DFT results

cubic Cu (copper) in #225, pair of substitutional Mn and F atoms on the Cu sublattice, 108-site supercell by r2SCAN meta-GGA => Mn–F separation in the most stable configuration found 2.01 Å